Calculated properties

When MgCaO2 (No. 166) (-2.4% (0001) biaxial strain, out-of-plane dimension fixed) is calculated with r2SCANh, the theoretical band gap is 5.86 eV.
We ran HSE06 hybrid DFT on SnSiO4 (No. 65) and found that its theoretical smallest direct gap is 4.107 eV.
We ran HSE06 hybrid DFT on CdCo2O3 (No. 156) (remark: not the ground state) and found that its formation energy is -1.31 eV/atom.
When YAg3Ge (No. 99) is calculated with AM05, the density of states within about 0.2 eV of the Fermi level is 0.536 states/eV per atom.
When YAP (YAlO3) is calculated with HSE06 hybrid DFT, the formation energy is -3.48 eV/atom. As measured, YAlO3 (Pnma) has a formation enthalpy of -1813.4 kJ/mol (perovskite, 298 K).
We ran DFT (PBEsol) on BeMg3SeTeS2 (No. 8) (-1.6% uniaxial deformation along [010]) and found that its theoretical band gap is 2.38 eV.
We ran r2SCAN meta-GGA on ZrAg5 (No. 65) (remark: without LO-TO splitting) and found that its highest zone-center phonon frequency is 167 cm-1.
When NaRuF6 (No. 149) is calculated with DD-RSH-CAM, the net magnetic moment is 0.38 μB/atom.